* reaction Ru(acac)2(CO)2* + O* → Ru(acac)2(CO)* + CO2* on Ru(10-15) precovered with 5.9 O per nm², 1.69 nm² cell, acac: acetylacetonate: rev-vdW-DF2 (remark: the layer rearranges into a higher form than its reference, and a lower one may exist; the search may have missed a lower arrangement of the layer; the barrier may be too low, as DFT didn't follow the whole path; DFT didn't follow the whole path) breaking Ru-C bond distance at the TS 2.67 angstrom, length of the forming C-O bond in the transition state 1.21 angstrom, magnitude of the TS imaginary frequency with the slab atoms held fixed 81 1/cm, total net Bader charge of the adsorbed species in the TS geometry -0.79 e, zero-point energy contribution to the forward activation barrier -0.04 eV